First-principles data

r²SCAN+rVV10 run on free-standing (100) slab of polar orthorhombic (Pca21) Hf0.5Zr0.5O2 with 6 cation layers, polar axis c, Hf and Zr in alternate planes, 1×2 cell, bare, doped with 2 Sm for Hf and 1 O vacancy per 51 Å² cell, dopants in the second cation layer at the face with the lower vacuum level before doping (remark: not checked against measurements) finished: solution energy (taking up bixbyite Sm2O3 and giving off monoclinic HfO2) = 0.626 eV per Sm, change on doping in the vacuum-level step (face with the higher vacuum level before doping minus face with the lower vacuum level before doping) = 0.53 eV